Computed values

| crystal | symmetry | system | functional | remark | result |
|---|---|---|---|---|---|
| BaIn4Ga3 | P4/mmm | neutral Ga-on-In antisite defect, 32-atom simulation cell, with respect to the elemental phases | DFT (r2SCAN) | - | defect formation energy 0.1 eV |
| NiPdAuZn | Pmmm | - | HISS | doubtful: the cell isn't fully relaxed | magnetic moment per atom 0.2 μB/atom |
| Hf4RhCu | P4/mmm | Ag incorporated on the Cu sublattice, site fraction 1/4 | HSE12 | - | DOS within ~0.4 eV of EF 0.417 states/eV per atom |
| Ca4GeTe4S | I4 | - | PET-OMAD-S (machine-learned potential) | - | Debye temperature from elastic constants 253.4 K |
| YCoGa(10-10) | P-62m | t_film = 11.9 Å | HSE12s | - | electron work function 3.0 eV |
| TaWMo(110) | I4mm | t_film = 13.5 Å | HISS+SOC | - | DOS within ~0.2 eV of EF 0.448 states/eV per atom |
| Hf3SSe3Te2 | P3m1 | neutral vacancy on the Te sublattice (site 1 of 2), 36-atom simulation cell, with respect to the elemental phases | HSE06+D3(BJ) | doubtful: it includes the strain energy of another functional's geometry | defect formation energy 3.7 eV |
| Ti2TaB6 | P-31m | neutral vacancy on the B sublattice, supercell size: 27 atoms | DFT (r2SCAN) | - | DOS within ~0.4 eV of EF 0.150 states/eV per atom |